PdNi2Sn4 in C2/m, (110) surface, 7.8 Å film
functional: DFT-HSE06
calculated band gap Eg: 0.00 eV